First-principles data

We ran r2SCAN+SOC on AuCuIn4 intermetallic (space group P4/mmm, #123) and found that its N(E) within ~0.4 eV of EF is 0.312 states/eV per atom. When Hf2PdAg intermetallic (space group Fm-3m, #225) is calculated with GGA-PBEsol, the frequency of the lowest Γ-point optical mode (negative values denote imaginary frequencies) is 66.00 cm^-1. When BaPdGa (space group P4/nmm) is calculated with MACE-MPA-0 (machine-learned potential), the elastic constant C44 is 14.72 GPa, the Poisson's ratio from the Hill-averaged bulk and shear moduli is 0.200, the longitudinal sound velocity vl (polycrystalline) is 2.442 km/s, the polycrystalline shear wave velocity is 1.495 km/s and the Debye temperature ΘD from the average sound velocity is 159.6 K. We ran r²SCAN on hexagonal MnCoGe and found that its frequency of the lowest Γ-point optical mode (negative values denote imaginary frequencies) is -72.90 cm^-1. We ran r2SCANh on Hg2MgZn3S4Se2 (space group Pm, #6) (remark: doubtful: it includes the strain energy of another functional's geometry) and found that its mixing energy relative to HgZn2S2Se and HgMg2S2Se in the R3m structure is 4.343 meV atom⁻¹. When Sc3Ir2Ni intermetallic (space group Cmmm, #65) is calculated with GGA-PBEsol, the mean atomic volume is 16.0 Å³ per atom. We ran OFR2 on WMoGe2Si2 (space group Amm2, #38) and found that its mean atomic volume is 14.1 Å³ per atom. When CdPO2Cl (space group P21/m) is calculated with r²SCAN, the frequency of the lowest Γ-point optical mode (negative values denote imaginary frequencies) is -447.3 cm^-1, the average ε∞ is 3.926 and the orientationally averaged refractive index in the long-wavelength limit is 1.981. When Sb2AsSe (space group C2/m, #12) is calculated with MACE-MPA-0 (machine-learned potential) (remark: doubtful: it relaxed to a cell whose proportions differ from the given one's by over 8%), the mean atomic volume is 25.8 Å³ per atom. We ran mBEEF on RhPtAl2 intermetallic (space group Pmmm, #47) and found that its N(E) within ~0.2 eV of EF is 0.276 states/eV per atom, its mean carrier speed at the Fermi energy is 7.477 10⁵ m/s and its total energy with respect to the I4/mmm structure is 9.35 meV atom⁻¹. We ran PBEsol+U on magnesium zinc telluride (MgZn3Te4) (space group Pm, #6) and found that its mean atomic volume is 29.0 Å³ per atom. When lanthanum cobalt iridium germanide (LaCoIrGe2) (space group I-4m2, #119) is calculated with PBEsol+DMFT, the highest long-lived on-site d-electron moment in the paramagnetic (PM) phase is 0.280 Bohr magnetons, the largest instantaneous d-shell moment m_inst is 1.449 Bohr magnetons and the mass enhancement m*/m is 1.286.